DFT results

Formula; System; Theory; Remark; Initial-state chemical shift of the O 1s binding energy from its mean in the defect-free film [eV]; Initial-state chemical shift of the O 1s XPS binding energy from the same atom's defect-free value [eV]
amorphous Ga-Zn oxide (Ga:Zn = 1:1); "O atom (bonded to 1 Ga and 2 Zn; to 1 Ga and 3 Zn without the defect; 2.85 Å from the defect) at an O vacancy holding one H (charge -1; as H on metal; the missing O was bonded to 1 Ga and 2 Zn; nearest metals Zn at 1.5 Å, Zn at 2.1 Å, Ga at 2.7 Å, Ga at 2.9 Å and Ga at 3.4 Å)"; DFT (r2SCAN); "not checked against measurements; a learned potential made the glass; metals trap two of the electrons; without the cell's charged background, about 0.2 eV higher per unit of positive charge; with the core hole its sign may differ"; -0.31; -0.40
amorphous In-Ga-O with In:Ga = 1:5; "O atom (bonded to 2 In and 2 Ga; 3.56 Å from the defect) at interstitial H (charge +1; as a hydroxyl; nearest metals Ga at 2.3 Å, Ga at 2.5 Å, Ga at 2.7 Å, In at 2.9 Å and In at 3.1 Å)"; DFT (r2SCAN); "not checked against measurements; a learned potential made the glass; without the cell's charged background, about 0.2 eV higher per unit of positive charge; with the core hole its sign may differ"; -0.30; 0.28
amorphous multicomponent oxide with In, Ga and Zn cations in a mole ratio of 2:3:1; "O atom (bonded to 2 In and 1 Ga; 2.93 Å from the defect) at an O vacancy holding two H (charge 0; as two H on metals; the missing O was bonded to 1 In and 2 Ga; nearest metals Ga at 2.0 Å, In at 2.1 Å, Ga at 2.5 Å, In at 3.0 Å and Ga at 3.4 Å)"; DFT (r2SCAN); "not checked against measurements; a learned potential made the glass; with the core hole its sign may differ"; -0.12; 0.30
amorphous multicomponent oxide with In, Ga and Zn cations in a mole ratio of 1:3:2; "O atom (bonded to 1 In and 2 Ga; 3.79 Å from the defect) at an O vacancy (charge +2; the missing O was bonded to 2 Ga and 1 Zn; nearest metals Ga at 1.9 Å, Zn at 2.6 Å, Ga at 2.6 Å, Ga at 3.3 Å and Zn at 3.4 Å)"; DFT (r2SCAN); "not checked against measurements; a learned potential made the glass; without the cell's charged background, about 0.2 eV higher per unit of positive charge; with the core hole its sign may differ"; 0.10; 0.13
amorphous In-Ga-Zn oxide (In:Ga:Zn = 3:2:1); "O atom (bonded to 1 In, 1 Ga and 1 Zn; 3.91 Å from the defect) at interstitial H (charge -1; as a hydroxyl; nearest metals Ga at 2.5 Å, In at 2.6 Å, Zn at 2.6 Å, Zn at 3.0 Å and In at 3.1 Å)"; DFT (r2SCAN); "not checked against measurements; a learned potential made the glass; it may ionize in a larger cell; metals trap two of the electrons, and in HSE06 such forms are almost never as stable as charge +1; includes a lasting rearrangement of the glass; without the cell's charged background, about 0.2 eV higher per unit of positive charge; with the core hole its sign may differ"; 0.26; 0.08
amorphous In-Ga oxide (In:Ga = 1:2); "O atom (bonded to 1 In and 3 Ga; 3.64 Å from the defect) at an O vacancy (charge +2; the missing O was bonded to 2 Ga; nearest metals Ga at 2.2 Å, Ga at 2.7 Å, Ga at 2.9 Å, In at 3.4 Å and In at 3.5 Å)"; DFT (r2SCAN); "not checked against measurements; a learned potential made the glass; without the cell's charged background, about 0.2 eV higher per unit of positive charge; with the core hole its sign may differ"; 0.82; 0.11
amorphous Ga-Zn oxide (Ga:Zn = 2:1); "O atom (bonded to 2 Ga and 1 Zn; 2.47 Å from the defect) at an O vacancy holding one H (charge -1; as H on metal; the missing O was bonded to 3 Ga; nearest metals Ga at 1.7 Å, Ga at 1.8 Å, Ga at 2.2 Å, Zn at 2.9 Å and Ga at 3.1 Å)"; DFT (r2SCAN); "not checked against measurements; a learned potential made the glass; metals trap two of the electrons; without the cell's charged background, about 0.2 eV higher per unit of positive charge; with the core hole its sign may differ"; -0.07; -0.28
amorphous phase of InGaZnO4 (270 K/ps quench); "O atom (bonded to 2 In, 1 Ga and 1 Zn; 3.29 Å from the defect) at an O vacancy with one H 2.3 Å away (charge -1; as H on metal; the missing O was bonded to 2 In and 2 Zn; the metals nearest to the vacant site are Zn at 1.6 Å, In at 1.8 Å, Zn at 1.9 Å, In at 2.3 Å and Ga at 3.4 Å)"; DFT (r2SCAN); "not checked against measurements; a learned potential made the glass; it may ionize in a larger cell; metals trap two of the electrons, and in HSE06 such forms are almost never as stable as charge +1; without the cell's charged background, about 0.2 eV higher per unit of positive charge; with the core hole its sign may differ"; -0.14; -0.03
amorphous In-Zn-O with In:Zn = 1:5; "O atom (bonded to 4 Zn; 3.04 Å from the defect) at an O vacancy (charge 0; the missing O was bonded to 2 In and 2 Zn; nearest metals Zn at 1.7 Å, In at 1.9 Å, In at 2.3 Å, Zn at 2.3 Å and Zn at 2.9 Å)"; DFT (r2SCAN); "not checked against measurements; a learned potential made the glass; it may ionize in a larger cell; with the core hole its sign may differ"; -0.41; 0.01
amorphous In-Ga-Zn oxide (In:Ga:Zn = 2:1:3); "O atom (bonded to 2 Ga and 1 Zn; 3.45 Å from the defect) at an O vacancy (charge 0; the missing O was bonded to 2 In, 1 Ga and 1 Zn; nearest metals In at 1.7 Å, Zn at 1.9 Å, Ga at 2.1 Å, In at 2.7 Å and Zn at 3.7 Å)"; DFT (r2SCAN); "not checked against measurements; a learned potential made the glass; with the core hole its sign may differ"; -0.23; 0.02
amorphous In-Ga-Zn oxide (In:Ga:Zn = 4:1:1); "O atom (bonded to 3 In; 3.45 Å from the defect) at an O vacancy holding one H (charge -1; as H on metal; the missing O was bonded to 4 In; nearest metals In at 1.6 Å, In at 2.0 Å, In at 2.3 Å, In at 2.7 Å and In at 3.8 Å)"; DFT (r2SCAN); "not checked against measurements; a learned potential made the glass; it may ionize in a larger cell; metals trap two of the electrons, and in HSE06 such forms are almost never as stable as charge +1; without the cell's charged background, about 0.2 eV higher per unit of positive charge; with the core hole its sign may differ"; -0.51; 0.01
amorphous multicomponent oxide with In, Ga and Zn cations in a mole ratio of 1:4:1; "O atom (bonded to 2 In and 1 Ga; 3.35 Å from the defect) at an O vacancy with one H 2.0 Å away (charge -1; as H on metal; the missing O was bonded to 1 In and 2 Ga; the metals nearest to the vacant site are Ga at 1.5 Å, In at 1.6 Å, Ga at 2.3 Å, Ga at 3.3 Å and Zn at 3.6 Å)"; DFT (r2SCAN); "not checked against measurements; a learned potential made the glass; metals trap two of the electrons, and in HSE06 such forms are almost never as stable as charge +1; without the cell's charged background, about 0.2 eV higher per unit of positive charge; with the core hole its sign may differ"; -0.25; -0.33
amorphous Ga-Zn-O with Ga:Zn = 1:5; "O atom (bonded to 1 Ga and 2 Zn; 2.82 Å from the defect) at an O vacancy with one H 2.3 Å away (charge -1; as H on metal; the missing O was bonded to 2 Ga and 1 Zn; the metals nearest to the vacant site are Ga at 1.6 Å, Ga at 1.8 Å, Zn at 2.5 Å, Zn at 2.9 Å and Zn at 3.3 Å)"; DFT (r2SCAN); "not checked against measurements; a learned potential made the glass; metals trap two of the electrons, and in HSE06 such forms are almost never as stable as charge +1; without the cell's charged background, about 0.2 eV higher per unit of positive charge; with the core hole its sign may differ"; -0.48; -0.30
amorphous In-Ga-Zn oxide (In:Ga:Zn = 1:2:1); "O atom (bonded to 1 In, 1 Ga and 1 Zn; 2.92 Å from the defect) at an O vacancy holding two H (charge +2; as one H on metal and a hydroxyl; the missing O was bonded to 2 Ga and 1 Zn; nearest metals Ga at 1.7 Å, Zn at 2.1 Å, Ga at 2.9 Å, Ga at 3.1 Å and Zn at 3.3 Å)"; DFT (r2SCAN); "not checked against measurements; a learned potential made the glass; includes a lasting rearrangement of the glass; without the cell's charged background, about 0.2 eV higher per unit of positive charge; with the core hole its sign may differ"; 0.29; -0.07
amorphous In-Zn-O with In:Zn = 5:1; "O atom (bonded to 4 In; 2.83 Å from the defect) at interstitial H (charge -1; as H on metal; nearest metals In at 1.9 Å, In at 2.0 Å, In at 2.9 Å, In at 3.1 Å and In at 3.3 Å)"; DFT (r2SCAN); "not checked against measurements; a learned potential made the glass; usually not the lowest form at this charge; includes a lasting rearrangement of the glass; without the cell's charged background, about 0.2 eV higher per unit of positive charge; with the core hole its sign may differ"; 0.53; 0.34
amorphous multicomponent oxide with In, Ga and Zn cations in a mole ratio of 1:1:4; "O atom (bonded to 2 In and 2 Zn; 3.00 Å from the defect) at an O vacancy holding one H (charge +1; as H on metal; the missing O was bonded to 1 In, 1 Ga and 2 Zn; nearest metals Ga at 1.8 Å, Zn at 2.0 Å, In at 2.5 Å, Zn at 2.6 Å and Ga at 3.2 Å)"; DFT (r2SCAN); "not checked against measurements; a learned potential made the glass; without the cell's charged background, about 0.2 eV higher per unit of positive charge; with the core hole its sign may differ"; 0.62; 0.10
amorphous In-Ga-O with In:Ga = 3:1; "O atom (bonded to 2 In and 1 Ga; 2.87 Å from the defect) at interstitial H (charge +1; as a hydroxyl; nearest metals In at 2.4 Å, In at 2.6 Å, Ga at 2.8 Å, In at 2.8 Å and In at 3.0 Å)"; DFT (r2SCAN); "not checked against measurements; a learned potential made the glass; includes a lasting rearrangement of the glass; without the cell's charged background, about 0.2 eV higher per unit of positive charge; with the core hole its sign may differ"; 0.25; 0.05
amorphous multicomponent oxide with In, Ga and Zn cations in a mole ratio of 1:3:6; "O atom (bonded to 2 Ga and 1 Zn; 3.23 Å from the defect) at an O vacancy (charge +2; the missing O was bonded to 2 Ga and 2 Zn; nearest metals Zn at 2.1 Å, Ga at 2.5 Å, Zn at 2.5 Å, Ga at 3.3 Å and Ga at 3.3 Å)"; DFT (r2SCAN); "not checked against measurements; a learned potential made the glass; includes a lasting rearrangement of the glass; without the cell's charged background, about 0.2 eV higher per unit of positive charge; with the core hole its sign may differ"; 0.33; -0.17
amorphous Ga-Zn-O with Ga:Zn = 5:1; "O atom (bonded to 3 Ga; 3.60 Å from the defect) at an O vacancy holding two H (charge 0; as two H on metals; the missing O was bonded to 3 Ga; nearest metals Ga at 1.7 Å, Ga at 1.9 Å, Ga at 2.0 Å, Ga at 3.2 Å and Zn at 3.2 Å)"; DFT (r2SCAN); "not checked against measurements; a learned potential made the glass; includes a lasting rearrangement of the glass; with the core hole its sign may differ"; 0.21; -0.51
amorphous In-Zn-O with In:Zn = 2:1; "O atom (bonded to 3 In; 2.67 Å from the defect) at interstitial H (charge -1; as H on metal; nearest metals Zn at 1.7 Å, In at 2.1 Å, In at 2.2 Å, In at 3.0 Å and In at 3.0 Å)"; DFT (r2SCAN); "not checked against measurements; a learned potential made the glass; usually not the lowest form at this charge; without the cell's charged background, about 0.2 eV higher per unit of positive charge; with the core hole its sign may differ"; -0.31; -0.14
amorphous multicomponent oxide with In, Ga and Zn cations in a mole ratio of 5:1:6; "O atom (bonded to 1 In and 3 Zn; to 1 In and 2 Zn without the defect; 3.84 Å from the defect) at interstitial H (charge +1; as a hydroxyl; nearest metals Zn at 2.4 Å, Zn at 2.4 Å, In at 2.6 Å, Ga at 2.7 Å and In at 2.9 Å)"; DFT (r2SCAN); "not checked against measurements; a learned potential made the glass; without the cell's charged background, about 0.2 eV higher per unit of positive charge; with the core hole its sign may differ"; 0.39; 0.93